compound, symmetry, system, method, remark, result
Cu2InAlO4, P2/m, at 1.5 GPa, DFT-PBEsol, -, largest O–ligand distance in the first coordination shell 2.181 angstrom; ΔV/V_0 -0.990 %
α-MnMoO4-type chromium vanadate, -, at 3 gigapascals, DFT-PBEsol, -, net magnetic moment μ 0.50 Bohr magnetons per atom
intermetallic Sc4PdPt2Ga, "R-3m, no. 166", under uniaxial strain of +1.5% in the [0001] direction, DFT (LDA), -, N(E) within ~0.2 eV of E_F 0.616 states/eV per atom
InGeTe3, "P2_1/m, no. 11", -, DFT-PBEsol, -, N(E) within ~0.2 eV of E_F 0.359 states/eV per atom
Bi3RuTi2O9 (bismuth ruthenium titanium oxide), "C2/m, no. 12", -, PET-OMat-S (machine-learned potential), -, lowest optical phonon frequency at Γ (imaginary shown as negative) -217.8 cm⁻¹
intermetallic Sc5Pt4Li, "P4/mmm, no. 123", -, MACE-MPA-0 (machine-learned potential), -, elastic stiffness coefficient c44 42.61 GPa; ν_VRH 0.319; longitudinal wave velocity of the polycrystalline aggregate 3.807 km/s; v_t (polycrystal) 1.963 km/s; Θ_D (elastic) 248.5 K
Ba3GeTe4, "P4/mmm, no. 123", -, MACE-MPA-0 (machine-learned potential), -, cell volume per atom 40.5 Å^3/atom
CuCoRhF6 (copper cobalt rhodium fluoride), "P312, no. 149", -, rSCAN, -, net magnetic moment μ 0.33 Bohr magnetons per atom
LaGaWO6, P312, -, DFT-PBEsol, -, m_e* 0.82 m₀
LiKSO4, I-4, -, MACE-MPA-0 (machine-learned potential), without LO-TO splitting, maximum zone-center phonon frequency (no LO-TO splitting) 1056 cm⁻¹
indium bismuthide, "P4/nmm, no. 129", under uniaxial strain of +1% in the [110] direction, DFT-r2SCAN, -, strain averaged over the two transverse directions -0.444 %
intermetallic IrRhCoCu, "P3m1, no. 156", noncollinear tetrahedral spin configuration, DFT-PBEsol, doubtful, relative energy vs. the run started with all spins parallel 188.2 meV per Co atom
Cd2HgS2Se, "Imm2, no. 44", -, vdW-DF, -, Θ_D (elastic) 165.0 K
W2Sn3S2Se8, P3m1, -, DFT-HSE06, -, computed electronic band gap 0.00 eV
trimanganese silicide, "Pm-3n, no. 223", same cell size and shape as Mo3Si, LAK, -, net magnetic moment μ 2.83 Bohr magnetons per atom
Ba4Pb3O10 (barium lead oxide), "I4/mmm, no. 139", -, vdW-DF-cx, -, N(E) within ~0.4 eV of E_F 0.555 states/eV per atom